Simulation summary

r2SCAN+rVV10 run on V2Al3 [P4/m], (100) slab, slab thickness = 9.0 Å finished: γ_surf = 2.43 J m⁻²
r2SCAN run on Zr4PtGa [I422], (100) slab, slab thickness = 10.0 Å finished: mean nearest-neighbor separation = 2.759 Å, extent of the slab's atomic coordinates along the surface normal = 8.290 Å, separation of the closest pair of atoms = 2.684 Å
HSE12 run on Rb2Se5 [C2/m] finished: calculated energy band gap = 1.98 eV
HSE06 run on beta-Al2TiO5 [Cmcm], Cr substituting for Ti, 1 in 6 finished: substitution energy = 4.09 eV
r2SCAN-L run on CaRu6P4 [P-6m2], neutral V_P center (9-fold site), calculated in a cell of 33 atoms finished: density of electronic states g(E) within roughly 0.4 eV on either side of the Fermi level = 0.775 states/eV per atom
PBEsol run on hafnium disilicide (HfSi2) [P6222] finished: ΔH_f = -0.60 eV atom⁻¹
optB88-vdW run on HfSTe [P-3m1], Sb_Te center, substituted fraction x = 1/8 (remark: doubtful: it includes the strain energy of another functional's geometry) finished: substitution energy = 1.33 eV
HSE06 run on KCd4P3 [R-3m], Ga_Cd center (3-fold site), substituted fraction x = 1/16 finished: calculated E_LUMO − E_HOMO = 0.000 eV